First-principles data

Calculations on S substituting for O (site 1 of 3) in HfTi3O8 in C222 (1 in 24) with GGA-PBEsol yield a substitution energy of 4.03 eV.

Calculations on P$_\text{Te}$ in ordered MoSSe$_{0.5}$Te$_{0.5}$ in P3m1, No. 156 (substitution level 1/4) with optB88-vdW (remark: doubtful: it includes the strain energy of another functional's geometry) yield a substitution energy of -0.17 eV.

With GGA-PBEsol, we obtain for Zr$_\text{Al}$ (4-fold site) in θ-aluminum oxide (substitution level 1/12) (remark: doubtful: it includes the strain energy of another functional's geometry) a substitution energy of 2.10 eV.

Calculations on Sb$_\text{Mo}$ in ordered W$_{0.5}$Mo$_{0.5}$STe in Cm, No. 8 (substitution level 1/6) with LDA (remark: doubtful: it includes the strain energy of another functional's geometry) yield a substitution energy of 4.63 eV.